DFT results

MgCr2O10P2 (space group P-1, triclinic)
functional: r2SCAN+U shifted to the HSE06 gap
direct absorption at 589 nm: 22 per μm

RuLi2TeO6 (space group Pnn2, orthorhombic)
functional: r2SCAN shifted to the HSE06 gap
direct absorption at 589 nm: 30 per μm

Mn3CrSn2P6O24 (space group P1, triclinic)
functional: r2SCAN+U shifted to the HSE06 gap
direct absorption at 589 nm: 3.2 per μm

CuNaS2 (space group Pnnm, orthorhombic)
functional: r2SCAN shifted to the HSE06 gap
direct absorption at 589 nm: 30 per μm

Cs2Hg2GeBr4 (space group I4/mmm)
functional: r2SCAN+rVV10 shifted to the HSE06 gap
direct absorption at 589 nm: 18 per μm

InO (space group I4/mmm, tetragonal)
functional: r2SCAN shifted to the HSE06 gap
direct absorption at 589 nm: 4.3 per μm

BaGeMoO5 (space group C2/c, monoclinic)
functional: r2SCAN+U shifted to the HSE06 gap
direct absorption at 589 nm: 13 per μm

GaCsH2 (space group Pnma, orthorhombic)
functional: r2SCAN shifted to the HSE06 gap
direct absorption at 589 nm: 11 per μm

BiBaS2F (space group P4/nmm, tetragonal)
functional: r2SCAN+rVV10 shifted to the HSE06 gap
direct absorption at 589 nm: 24 per μm

Nb3SBr7 (space group P3m1, trigonal)
functional: r2SCAN+rVV10 shifted to the HSE06 gap
direct absorption at 589 nm: 5.5 per μm

Ba3GeSe4 (space group Pm, monoclinic)
functional: r2SCAN+rVV10 shifted to the HSE06 gap
direct absorption at 589 nm: 15 per μm

FeMnTe2 (space group P-4m2, tetragonal)
functional: r2SCAN+rVV10 shifted to the HSE06 gap
direct absorption at 589 nm: 29 per μm
efficiency of an ideal solar cell 0.5 μm thick by direct absorption: 16.8 %

PtKRbC2 (space group P3m1, trigonal)
functional: r2SCAN shifted to the HSE06 gap
direct absorption at 589 nm: 24 per μm

OsOCl2 (space group Immm, orthorhombic)
functional: r2SCAN+rVV10 shifted to the HSE06 gap
direct absorption at 589 nm: 99 per μm

AgIBr (space group P-1, triclinic)
functional: r2SCAN+rVV10 shifted to the HSE06 gap
direct absorption at 589 nm: 13 per μm

BaAgAuF6 (space group C2)
functional: r2SCAN shifted to the HSE06 gap
direct absorption at 589 nm: 13 per μm